DFT results

formula & symmetry & functional & Al 3p orbital occupancy per atom & Al 3p-band center vs. EF (occupied states) [eV] \\
\hline
La11Ni4Al9 & Cmmm, #65 & r²SCAN & 2.0 & -1.66 \\